First-principles data

Crystal, System, Theory, Remark, Result
single Re adatom supported on a MoTe₂ monolayer sheet, prior to any reaction with the substrate, PBEsol, the same calculation in r2SCAN+rVV10 missed its lab check; an atom lies within the surface, binding energy against the free atom (positive if bound) 5.28 eV
bare amorphous Al2O3, "etch step COF2(g) → COF (on 1 Al and 1 O) + F (on 1 Al), with the surface's O-Al parted (COF2 breaking its C-F bond), 1.11 nm² cell", r2SCAN+rVV10, one patch of a glass that a learned potential made; the adsorbed state is a chemically bound adduct; the path starts from an adduct, zero-point correction to the adsorption energy before reaction 0.06 eV
amorphous In-Zn-O with In:Zn = 2:1, "O atom (bonded to 4 Zn; 2.73 Å from the defect) at interstitial H (charge -1; as H on metal; nearest metals Zn at 1.6 Å, Zn at 2.2 Å, Zn at 2.7 Å, In at 2.8 Å and Zn at 3.0 Å)", LAK on r2SCAN geometries, "such values missed their lab check; a learned potential made the glass; usually not the lowest form at this charge; includes a lasting rearrangement of the glass; the sign means little, as η is near 1", quadrupole coupling C_Q of ¹⁷O -1.57 MHz
bare NiAl(110) surface, "ordered monolayer of the alkyne C20H38 (R-C≡CH → RCC* + ½ H2, R = octadecyl), molecules packed at 4.33 per nm², 1 to a cell", rev-vdW-DF2, this kind of calculation missed its lab check; such tilts were far too large, tilt of the tails from the surface normal 37 degrees